{"compound": "bare (100) face of W", "system": "one impact of a neutral 8 eV He atom, 0° off-normal, 0 K slab, initial line of flight 1.45 and 1.70 Å from two W atoms of the top layer, depth z positive into the slab from the outermost host atom", "method": "r²SCAN molecular dynamics", "remark": "one trajectory, not a mean", "depth z of the projectile 0.7 fs into the simulation [Å]": -3.17, "depth z of the projectile 4 fs into the simulation [Å]": -2.52, "depth z of the projectile 7.4 fs into the simulation [Å]": -1.87, "depth z of the projectile 10.9 fs into the simulation [Å]": -1.23, "depth z of the projectile 14.9 fs into the simulation [Å]": -0.59, "depth z of the projectile 20.4 fs into the simulation [Å]": -0.03}
{"compound": "bare (110) face of Mo", "system": "one impact of a neutral 25 eV F atom, at normal incidence, aiming point 0.1 Å from the highest Mo atom, line of incidence 0.10 Å from surface Mo and 1.47 Å from Mo at a depth of 2.1 Å, substrate at 0 K, depths relative to the highest substrate atom, positive into the substrate", "method": "r²SCAN molecular dynamics", "remark": "one trajectory, not a mean", "depth z of the projectile 0.5 fs into the simulation [Å]": -3.06, "depth z of the projectile 4.3 fs into the simulation [Å]": -2.43, "depth z of the projectile 7.9 fs into the simulation [Å]": -1.80, "depth z of the projectile 12.8 fs into the simulation [Å]": -1.14, "depth z of the projectile 19.7 fs into the simulation [Å]": -1.72, "depth z of the projectile 24.8 fs into the simulation [Å]": -2.33}
{"compound": "graphite (0001) substrate", "system": "one impact of a neutral 5 eV Ar atom, θi = 60° from the normal, impact parameters b1 = 1.42 Å and b2 = 1.17 Å (both top-layer C), Ts = 0 K, depth = 0 at the topmost host atom, negative above", "method": "r²SCAN molecular dynamics", "remark": "one trajectory, not a mean", "depth z of the projectile 1.3 fs into the simulation [Å]": -3.42, "depth z of the projectile 15.6 fs into the simulation [Å]": -3.06, "depth z of the projectile 28.6 fs into the simulation [Å]": -2.76, "depth z of the projectile 41.6 fs into the simulation [Å]": -2.49, "depth z of the projectile 57.2 fs into the simulation [Å]": -2.29, "depth z of the projectile 65 fs into the simulation [Å]": -2.25}
{"compound": "bare (111) face of Pt", "system": "one impact of a neutral 4 eV Xe atom, θi = 45° from the normal, impact parameters b1 = 1.71 Å and b2 = 0.47 Å (both top-layer Pt), Ts = 0 K, depth = 0 at the topmost host atom, negative above", "method": "r²SCAN molecular dynamics", "remark": "one trajectory, not a mean", "depth z of the projectile 142.2 fs into the simulation [Å]": -2.12, "depth z of the projectile 172.2 fs into the simulation [Å]": -2.09, "depth z of the projectile 244.2 fs into the simulation [Å]": -2.65, "depth z of the projectile 304.2 fs into the simulation [Å]": -3.30, "depth z of the projectile 364.2 fs into the simulation [Å]": -3.94, "depth z of the projectile 430.2 fs into the simulation [Å]": -4.62}
{"compound": "initially bare Cu(111), after adding 9.1 Cl per nm²", "system": "one impact of a neutral 50 eV Ar atom, incident along the normal, aimed at a point 0.1 Å from the middle of the widest gap between the top atoms, on a line that passes 0.09 Å from Cu 0.5 Å below the top and 1.39 Å from Cu 2.5 Å below the top, slab at 0 K, depths below the host's highest atom, negative above it", "method": "r²SCAN molecular dynamics", "remark": "the pseudopotentials make the closest collision's repulsion too high; one trajectory, not a mean", "depth z of the projectile 31.4 fs into the simulation [Å]": -0.85, "depth z of the projectile 45.6 fs into the simulation [Å]": -1.50, "depth z of the projectile 59.4 fs into the simulation [Å]": -2.15, "depth z of the projectile 72.6 fs into the simulation [Å]": -2.80, "depth z of the projectile 85.7 fs into the simulation [Å]": -3.45, "depth z of the projectile 98.6 fs into the simulation [Å]": -4.10}
{"compound": "clean Si(100) surface with the p(2×2) buckled-dimer reconstruction", "system": "one impact of a neutral 50 eV Ar atom, incident at 55° from the normal, on a line that passes 0.80 Å from Si at the top and 1.31 Å from Si 1.4 Å below the top, slab at 0 K, depths below the host's highest atom, negative above it", "method": "r²SCAN molecular dynamics", "remark": "one trajectory, not a mean", "depth z of the projectile 23.5 fs into the simulation [Å]": -0.96, "depth z of the projectile 30.1 fs into the simulation [Å]": -0.89, "depth z of the projectile 49 fs into the simulation [Å]": -0.96, "depth z of the projectile 68.2 fs into the simulation [Å]": -1.43, "depth z of the projectile 93.7 fs into the simulation [Å]": -2.39, "depth z of the projectile 112.8 fs into the simulation [Å]": -3.30}
{"compound": "adsorbate-free monoclinic HfO2(-111)", "system": "one impact of a neutral 50 eV Ar atom, incident along the normal, aimed at a point 0.1 Å from the highest atom, which is O, on a line that passes 0.10 Å from O at the top and 1.82 Å from Hf 0.9 Å below the top, slab at 0 K, depths below the host's highest atom, negative above it", "method": "r²SCAN molecular dynamics", "remark": "one trajectory, not a mean", "depth z of the projectile 0.8 fs into the simulation [Å]": -3.32, "depth z of the projectile 5 fs into the simulation [Å]": -2.67, "depth z of the projectile 9.2 fs into the simulation [Å]": -2.02, "depth z of the projectile 13.6 fs into the simulation [Å]": -1.38, "depth z of the projectile 19.2 fs into the simulation [Å]": -0.75, "depth z of the projectile 20.4 fs into the simulation [Å]": -0.65}
{"compound": "restructured a-Si3N4 with NH2 and NH", "system": "one impact of a neutral 5 eV H atom, incidence along the surface normal, impact parameter 1.12 Å with respect to N at 4.2 Å depth and 0.41 Å with respect to Si at 5.2 Å depth, surface temperature 0 K, depth counted downward from the top host atom", "method": "r²SCAN molecular dynamics", "remark": "one trajectory, not a mean; a learned potential made the glass", "depth z of the projectile 0.3 fs into the simulation [Å]": -0.89, "depth z of the projectile 2.3 fs into the simulation [Å]": -0.26, "depth z of the projectile 4.4 fs into the simulation [Å]": 0.37, "depth z of the projectile 6.4 fs into the simulation [Å]": 1.00, "depth z of the projectile 8.4 fs into the simulation [Å]": 1.63, "depth z of the projectile 10.4 fs into the simulation [Å]": 2.26}